DFT results

Q: What does r2SCAN + Landauer transport give for grain-boundary C in bcc Mo (Σ5 (001) twist) (interstitial occupancy, solute areal density of 1.01×10¹⁴ cm⁻²) (remark: this method missed its lab check on pure metals' clean boundaries; may not be converged)?
A: The solute-induced increase in specific grain boundary resistance is 0.030 fΩ m², the RA is 1.15 fΩ m², the average electron reflection coefficient is 58.7 % and the specific Landauer conductance (per unit area) is 0.5113 ×10¹⁵ S/m².

Q: What does r2SCAN + Landauer transport give for C_i at the Σ9(221)[1-10] STGB in NiAl (CsCl type) (number of solute atoms per unit GB area = 4.06 nm⁻²) (remark: this method missed its lab check on pure metals' clean boundaries; a lower structure may exist; may not be converged)?
A: The solute-induced increase in specific grain boundary resistance is 0.1 fΩ m², the RA is 1.22 fΩ m², the average electron reflection coefficient is 56.3 % and the specific Landauer conductance (per unit area) is 0.4625 ×10¹⁵ S/m².

Task: estimate the LAK + Landauer transport result for C solute at the fcc Cu Σ3 (111)[1-10] STGB (coherent twin) (interstitial occupancy, solute areal density of 3.01×10¹⁴ cm⁻²) (remark: the same calculation in r2SCAN missed its lab check on pure metals' clean boundaries; the solute hardly binds there; the solute's site lies off the boundary plane).
Answer: solute-induced increase in specific grain boundary resistance 0.381 fΩ m², RA 0.408 fΩ m², average electron reflection coefficient 31.3 % and specific Landauer conductance (per unit area) 0.7658 ×10¹⁵ S/m²

Task: estimate the LAK + Landauer transport result for interstitial F at the asymmetric 70° grain boundary (10 -6 -4 1)/(8 -6 -2 -9) in hcp Ru (site ranked 72 of 79 from the most stable by a learned potential, 0.99 solute atoms per nm²) (remark: the same calculation in r2SCAN missed its lab check on pure metals' clean boundaries; it moved off that site as it relaxed).
Answer: solute-induced increase in specific grain boundary resistance 0.132 fΩ m², RA 0.897 fΩ m², mean reflection coefficient for electrons arriving from the (10 -6 -4 1) grain 56.0 %, mean reflection coefficient for electrons arriving from the (8 -6 -2 -9) grain 61.3 % and specific Landauer conductance (per unit area) 0.6536 ×10¹⁵ S/m²